Simulation summary

We ran r²SCAN+SOC on ZrRu2N3 (space group P4/mmm) and found that its D(E) averaged from about 0.4 eV below to about 0.4 eV above EF is 0.633 states/eV per atom, its max. atomic spin moment ms is 1.209 Bohr magnetons and its maximum absolute m_orb over all atomic sites is 0.041 Bohr magnetons.

We ran PBEsol on tetragonal LaCr2Ge2C (space group #123) and found that its D(E) averaged from about 0.4 eV below to about 0.4 eV above EF is 0.716 states/eV per atom, its spin polarization around the Fermi energy is 3.02 % and its max. atomic spin moment ms is 0.537 Bohr magnetons.

We ran optB88-vdW on HfTiNb2Se8 (space group C2/m) and found that its D(E) averaged from about 0.4 eV below to about 0.4 eV above EF is 0.526 states/eV per atom and its energy of mixing ΔE_mix (reference states: HfNbSe4 and TiNbSe4, both in space group P2/m) is 3.710 meV/atom.

We ran AM05 on orthorhombic SrMg2PtPb (space group #42) and found that its D(E) averaged from about 0.4 eV below to about 0.4 eV above EF is 0.569 states/eV per atom.

We ran LAK on trigonal BaRu2O6 (space group #162) and found that its D(E) averaged from about 0.4 eV below to about 0.4 eV above EF is 0.595 states/eV per atom.

When Sr2PdAl2Ga (space group P-6m2) is calculated with vdW-DF2, the D(E) averaged from about 0.4 eV below to about 0.4 eV above EF is 0.632 states/eV per atom, the highest Gamma-point phonon wavenumber of the calculated cell is 266.6 1/cm and the energy of mixing ΔE_mix (reference states: Sr2PdGa3 and Sr2PdAl3, both in space group P-6m2) is -18.06 meV/atom.

We ran vdW-DF2 on triclinic HfZrSn2Se8 (space group #2) and found that its D(E) averaged from about 0.4 eV below to about 0.4 eV above EF is 0.481 states/eV per atom and its energy of mixing ΔE_mix (reference states: ZrSnSe4 and HfSnSe4, both in space group C2/m) is 0.117 meV/atom.

When WS2O (space group P6/mmm) is calculated with r²SCAN, the D(E) averaged from about 0.4 eV below to about 0.4 eV above EF is 0.344 states/eV per atom and the highest Gamma-point phonon wavenumber of the calculated cell is 536.9 1/cm.

We ran HSE06 on tetragonal ScZrAg4 (space group #123) and found that its D(E) averaged from about 0.4 eV below to about 0.4 eV above EF is 0.390 states/eV per atom.

We ran r²SCAN on orthorhombic BaCd2Ge2 (space group #69) and found that its D(E) averaged from about 0.4 eV below to about 0.4 eV above EF is 0.249 states/eV per atom and its highest Gamma-point phonon wavenumber of the calculated cell is 214.4 1/cm.

When monoclinic NbAg2Au2 (space group #8) is calculated with WC, the D(E) averaged from about 0.4 eV below to about 0.4 eV above EF is 0.769 states/eV per atom.

We ran vdW-DF-cx on monoclinic TaAg (space group #12) and found that its D(E) averaged from about 0.4 eV below to about 0.4 eV above EF is 0.896 states/eV per atom.